Formula, Space group, Case, Method, Result
rock-salt BaO, Fm-3m, temperature: 600, Boltzmann equation in r2SCAN, average relative linewidth ⟨Γ/ω⟩ at 600 K from the r2SCAN phonon Boltzmann equation 24.60 %
Ta2HfMg3La4Ba2O18, P21/c, temperature: 600, Boltzmann equation in r2SCAN, average relative linewidth ⟨Γ/ω⟩ at 600 K from the r2SCAN phonon Boltzmann equation 8.32 %
WNb2ThSr2O12, C2/c, temperature: 600, Boltzmann equation in r2SCAN, average relative linewidth ⟨Γ/ω⟩ at 600 K from the r2SCAN phonon Boltzmann equation 10.33 %
Cr2SiO5, P-1, temperature: 600, Boltzmann equation in r2SCAN, "average relative linewidth ⟨Γ/ω⟩ at 600 K from the r2SCAN phonon Boltzmann equation 1.52 %; off-diagonal fraction κOD/κL at 600 K (BTE, r2SCAN) 5.26 %"